reaction MoO₂(CH₃)I* + H* → MoO₂I* + CH₄* on the Mo(110) surface; harmonic transition-state theory on RPBE//rev-vdW-DF2 (remark: the saddle is only one stage's, and another may be higher; DFT didn't follow the whole path); log10 of the site-normalized forward rate constant in s⁻¹ at unit coverages, 200 °C 8.7; log10 of the site-normalized forward rate constant in s⁻¹ at unit coverages, 300 °C 9.6; log10 of the site-normalized forward rate constant in s⁻¹ at unit coverages, 400 °C 10.3
the reaction Ru(dmbd)(CO)* → Ru(dmbd)* + CO* on Ru(10-11), dmbd: 2,3-dimethylbutadiene; harmonic transition-state theory on rev-vdW-DF2 (remark: this method missed its lab check on barriers); decadic logarithm of the forward rate coefficient in s⁻¹ at 200 °C 9.4; decadic logarithm of the forward rate coefficient in s⁻¹ at 300 °C 10.1; decadic logarithm of the forward rate coefficient in s⁻¹ at 400 °C 10.7; log₁₀(k_−1/s⁻¹), reverse step, per site with θ = 1 for each reacting adsorbate, T = 300 °C 10.2